Calculated properties

formula & case & functional & remark & result \\
\hline
a bilayer of GaSe-type In2SeTe (Te-In-In-Se from the bottom) on GaSe-type In2SeTe (Se-In-In-Te from the bottom) sliding from AbbA BaaB to AbbA CbbC stacking & sites lettered from the bottom, anions in capitals & r2SCAN+rVV10 & not checked against measurements & peak interlayer shear stress (out of AbbA BaaB stacking) 289 MPa \\
R-stacked bilayer MoS2 sliding from the AbA BcB to the AbA CaC configuration & under a vertical pressure of 8 GPa, sites lettered from the bottom, anions in capitals & optB86b-vdW & not checked against measurements & maximum interlayer shear stress 1890 MPa \\
bilayer of GaSe-type GaInS2 (S-Ga-In-S from the bottom) on PtSe2 sliding from AbC AccA to AbC BaaB stacking & sites lettered from the bottom, anions in capitals, strained to a common lattice & r2SCAN+rVV10 & not checked against measurements; the shear stress is rough & peak interlayer shear stress (out of AbC BaaB stacking) 380 MPa \\
bilayer of boron phosphide on MoSSe (S-Mo-Se from the bottom) sliding from AbA Ba to AbA Cb stacking & sites lettered from the bottom, anions in capitals, strained to a common lattice & LDA & not checked against measurements & peak interlayer shear stress (out of AbA Cb stacking) 603 MPa \\